Computed values

DFT (r2SCAN) gives NiIn2(100) surface (space group Fddd) (thickness t = 7.9 Å) a density of states within about 0.2 eV of the Fermi level of 0.483 states/eV per atom.